α-elemental iron, (1 1 0)-oriented surface, 5.9 Å film
functional: DFT-PBE
calculated band gap: 0.00 eV
observed: bulk Fe (Im-3m): band gap = 0 eV (a metal, no gap)

In2NP [P3m1]
functional: DFT-PBE
volume: 21.0 Å³ per atom

fluorite-type lutetium dihydride, (1 1 1)-oriented surface, 14.5 Å film
functional: PET-OMat-S (machine-learned potential)
surface energy: 0.87 J/m²

breithauptite (nickel monoantimonide) [P6$_3$/mmc, #194], (10$\bar{1}$0)-oriented surface, 10.2 Å film
functional: DFT-PBEsol
mean distance to the nearest neighbour: 2.519 Å
distance between the film's outermost nuclei: 8.761 Å
shortest distance between two atoms: 2.473 Å